DFT results

1. ZrO2 in the polar orthorhombic Pca2_1 structure with Gd replacing 12.5% and Ti replacing 6.25% of the cations, charge-balanced by vacancies on 3.12% of the O sites, stress-free, one quasi-random Zr26Gd4Ti2O62 cell, single domain, axis 1 the long one and 3 along the polarization as counted from fluorite: r2SCAN+rVV10 (remark: the polar phase is strongly distorted) electronic (clamped-ion) part of the piezoelectric coefficient e33 0.46 C m⁻², internal-strain part of the piezoelectric stress constant e33 -1.13 C m⁻², elastic constant C33 without internal-strain relaxation 421 GPa
2. Hf0.5Zr0.5O2 (polar orthorhombic, No. 29) doped with Al and W on 12.5% and 6.25% of the cation sites respectively, stress-free, one quasi-random Hf13Zr13Al4W2O64 cell, single domain, axis 1 the long one and 3 along the polarization as counted from fluorite: r2SCAN+rVV10 electronic (clamped-ion) part of the piezoelectric coefficient e33 0.49 C m⁻², internal-strain part of the piezoelectric stress constant e33 -2.71 C m⁻², elastic constant C33 without internal-strain relaxation 454 GPa
3. wurtzite ZnO with uncompensated vacancies on 4.17% of the O sites, stress-free, Zn48O46 cell, single domain: r2SCAN+rVV10 electronic (clamped-ion) part of the piezoelectric coefficient e33 -0.69 C m⁻², internal-strain part of the piezoelectric stress constant e33 1.95 C m⁻², elastic constant C33 without internal-strain relaxation 308 GPa
4. wurtzite Al0.67Sc0.33N with Zn on 4.17% of the cation sites and Hf on 4.17% of the cation sites, stress-free, one quasi-random Al28Sc16Hf2Zn2N48 cell, single domain: r2SCAN+rVV10 electronic (clamped-ion) part of the piezoelectric coefficient e33 -0.53 C m⁻², internal-strain part of the piezoelectric stress constant e33 3.24 C m⁻², elastic constant C33 without internal-strain relaxation 354 GPa
5. Pca2₁ Hf0.5Zr0.5O2, stress-free, one quasi-random Hf16Zr16O64 cell, single domain, axis 1 the long one and 3 along the polarization as counted from fluorite: r2SCAN+rVV10 electronic (clamped-ion) part of the piezoelectric coefficient e33 0.64 C m⁻², internal-strain part of the piezoelectric stress constant e33 -2.16 C m⁻², elastic constant C33 without internal-strain relaxation 438 GPa
6. wurtzite AlN with 8.33% La on the cation sublattice, (0001) film at -1% biaxial strain, one quasi-random Al44La4N48 cell, single domain: r2SCAN+rVV10 electronic (clamped-ion) part of the piezoelectric coefficient e33 -0.59 C m⁻², internal-strain part of the piezoelectric stress constant e33 1.91 C m⁻², elastic constant C33 without internal-strain relaxation 446 GPa
7. wurtzite GaN with Gd on 33.3% of the cation sites, (0001) film at -3% biaxial strain, one quasi-random Ga32Gd16N48 cell, single domain: r2SCAN+rVV10 electronic (clamped-ion) part of the piezoelectric coefficient e33 -1.02 C m⁻², internal-strain part of the piezoelectric stress constant e33 1.71 C m⁻², elastic constant C33 without internal-strain relaxation 362 GPa
8. wurtzite Al0.67Sc0.33N with Be on 12.5% of the cation sites and compensating vacancies on 4.17% of the N sites, stress-free, one quasi-random Al26Sc16Be6N46 cell, single domain: r2SCAN+rVV10 electronic (clamped-ion) part of the piezoelectric coefficient e33 -0.36 C m⁻², internal-strain part of the piezoelectric stress constant e33 3.16 C m⁻², elastic constant C33 without internal-strain relaxation 344 GPa